We ran DFT-r2SCAN on InAl6P7 [R3m, no. 160] and found that its reciprocal of the direction-averaged inverse hole effective mass is 0.413 m₀. When MgCuGaTe3 [Cm, no. 8] is calculated with PET-OMat-S+D3(BJ) (machine-learned potential), the V/N is 28.9 A^3/atom.